First-principles data

orthorhombic HfRhIrCu in Pmmm, #47, 193Ir Mössbauer spectrum by r²SCAN -> Ir quadrupole splitting -2.15 mm/s, zz component of the Ir electric-field-gradient tensor in its principal axis system -12.8 ×10²¹ V/m², EFG asymmetry parameter η at the Ir site 0.73